r2SCAN+rVV10 gives orthorhombic MgZn<sub>8</sub>P<sub>2</sub>Se<sub>6</sub> in Imm2 a formation enthalpy of -0.69 eV per atom.